DFT results

r²SCAN gives N-site O (O_{N}) (next to 1 Al, 1 Ge and 2 Mg) in monoclinic MgAl2GeN4 (space group Pm) (1 in every 16 substituted) a lattice parameter along the a axis of 5.069 Å, a cell length b of 3.185 Å, a lattice parameter c of 5.536 Å, an average distance from the dopant site to its 4 nearest neighbors of 1.955 Å and a ΔV_atom/V_atom of 1.030 %.
PBEsol+DMFT predicts that a neutral vanadium-on-Co antisite defect in monoclinic CoVS3 (space group P21/m) (30-atom host supercell) has a largest persistent d-electron local moment in the paramagnet of 1.793 Bohr magnetons and an instantaneous d-shell moment (maximum over sites) of 2.340 Bohr magnetons.
r2SCAN+SOC gives Al-site Cd (Cd_{Al}) in MoSi2-type Au2Al (space group I4/mmm) (1 in every 16 substituted) (remark: doubtful: it includes the strain energy of another functional's geometry) a substitutional energy of 0.84 eV.
r²SCAN predicts that Co-site Zn (Zn_{Co}) in L12-ordered CoPt3 (1 in every 8 substituted) has a lattice parameter along the a axis of 3.873 Å, an average distance from the dopant site to its 12 nearest neighbors of 2.751 Å and a ΔV_atom/V_atom of 0.228 %.